{"formula": "ZrWO4", "sg": "Pc, No. 7", "xc": "PET-OMat-S (machine-learned potential)", "lowest optical phonon at the zone centre (negative if imaginary) [cm⁻¹]": 104.7}
{"formula": "BaCuF4", "sg": "P4/mbm, No. 127", "xc": "DFT-PBEsol", "lowest optical phonon at the zone centre (negative if imaginary) [cm⁻¹]": 27.41}
{"formula": "4H-SnS2", "sg": "P6_3mc, No. 186", "xc": "rVV10", "lowest optical phonon at the zone centre (negative if imaginary) [cm⁻¹]": 28.60}
{"formula": "Zr3Mo", "sg": "Immm, No. 71", "xc": "DFT (LDA)", "lowest optical phonon at the zone centre (negative if imaginary) [cm⁻¹]": -28.87}